Simulation summary

HSE06 on r²SCAN geometries predicts that an O atom (bonded to 1 In, 1 Ga and 1 Zn; 3.62 Å from the defect) at an O vacancy holding one H (charge -1; as H on metal; the missing O was bonded to 1 In, 1 Ga and 2 Zn; nearest metals In at 1.7 Å, Zn at 2.1 Å, Zn at 2.2 Å, Ga at 2.6 Å and Ga at 3.5 Å) in In-Ga-Zn oxide (amorphous, 1:1:2 metal atomic ratio) (remark: such values missed their lab check; a learned potential made the glass; metals trap two of the electrons, and in HSE06 such forms are almost never as stable as charge +1) has a quadrupole coupling C_Q of ¹⁷O of 3.92 MHz.